Task: estimate the r²SCAN result for Sc4Cu2ZnGa (space group R-3m).
Answer: elastic constant (C11) 164 GPa, elastic constant (C12) 60.3 GPa, elastic constant (C13) 47.2 GPa, elastic constant (C33) 171 GPa, elastic constant (C44) 38.6 GPa and elastic constant (C14) -19.1 GPa

Q: What does r²SCAN give for Rb3Na2InF9 (space group P-3m1, #164)?
A: The net moment is 0.07 μB per atom.

Task: estimate the r²SCAN result for YAu8Ga2 (space group C2/m, #12).
Answer: width of hyperbolic range 0.00 eV and mean interband ε2 from 800 to 2500 nm 48

Task: estimate the r2SCAN+rVV10 result for Ce2PI2 (space group P-3m1, #164).
Answer: net moment 0.44 μB per atom